DFT results

MnNiSn [P6$_3$/mmc], on the lattice of MnNiGe; r2SCAN; N(E) within ~0.2 eV of E$_F$ 0.625 states/eV per atom; near-E$_F$ spin polarization -59.52 %; largest single-site spin moment (m$_{max}$) 3.534 μ_B
AuZn3 [Pmm2]; SCAN+rVV10; formation energy per atom -0.16 eV atom⁻¹ [lab value: AuZn3 (Pm-3n): formation enthalpy = -93.8 kJ/mol (298 K)]
Ta$_3$RhFe$_2$Al$_3$ [P$\bar{6}$2m]; r2SCAN; formation energy per atom -0.32 eV atom⁻¹
LuCu$_6$N$_8$ [Fm$\bar{3}$m]; SCAN (remark: doubtful: the run may have ended in a false, metastable or unconverged electronic or spin state); N(E) within ~0.4 eV of E$_F$ 0.579 states/eV per atom; largest single-site spin moment (m$_{max}$) 0.000 μ_B
zinc aluminum telluride [P$\bar{4}$2m]; PBEsol; elastic modulus C$_{33}$ 56.49 GPa; elastic modulus C$_{44}$ 28.29 GPa; ν$_H$ 0.260; longitudinal acoustic velocity (polycrystalline average) 3.658 km s⁻¹; isotropic aggregate V$_S$ 2.083 km s⁻¹; Θ$_D$ (elastic) 222.4 K
Zn$_6$SSe$_2$Te$_3$ [Pm]; LDA; harmonic average of the effective mass of holes over crystal directions 0.195 m0
RbAlP [C2/m]; r2SCAN; harmonic average of the effective mass of holes over crystal directions 0.484 m0; shear modulus (VRH average) 21.38 GPa; modulus of elasticity (Hill average) 52.37 GPa; ν$_H$ 0.225; longitudinal acoustic velocity (polycrystalline average) 4.430 km s⁻¹
Pd$_2$Fe$_3$Ni$_2$ [R3m]; r2SCAN; net magnetic moment μ 1.57 μ_B/atom
Ti$_5$RuFe$_4$ [P4/mmm], +0.8% uniaxial strain along [110]; SevenNet-0 (machine-learned potential); average volume per atom 13.2 Å³/atom
MoPd$_3$Si$_2$ [P4/mmm]; PBEsol; theoretical band-gap energy 0.00 eV
Ga$_2$SSe$_2$ [P$\bar{3}$m1], on the lattice of Sb2SSe2; rev-vdW-DF2; N(E) within ~0.2 eV of E$_F$ 0.352 states/eV per atom; elastic modulus C$_{11}$ 11.70 GPa; elastic modulus C$_{12}$ 51.41 GPa; elastic modulus C$_{13}$ -2.91 GPa; elastic modulus C$_{33}$ -2.44 GPa; elastic modulus C$_{44}$ 4.63 GPa
SrZrN2 [I-42d]; LAK; average electron effective mass 0.58 m0
AuCu$_2$Al [P4/mmm]; EAM (force field); shear modulus (VRH average) 34.05 GPa; modulus of elasticity (Hill average) 92.86 GPa; elastic modulus C$_{11}$ 147.1 GPa; elastic modulus C$_{12}$ 99.56 GPa; elastic modulus C$_{13}$ 102.2 GPa; elastic modulus C$_{33}$ 123.8 GPa
In$_2$Ge$_2$S$_7$ [Fd$\bar{3}$m], at 4 GPa; PET-OMAD-S (machine-learned potential); average volume per atom 19.3 Å³/atom
Ti$_3$AuIn$_2$ [P4/mmm], +3% biaxial strain in the (001) plane, other dimensions held; LDA; N(E) within ~0.2 eV of E$_F$ 0.998 states/eV per atom
La$_3$Y$_2$GaO$_9$ [P3m1]; HSE06; theoretical direct band gap 2.697 eV